compound & space group & theory & result \\
\hline
hexagonal RbMgF3 & P6_3/mmc & r2SCAN & volume 13.9 Å³/atom \\
Nb2Mo3 & P4/mmm & r2SCAN & formation energy -0.11 eV/atom \\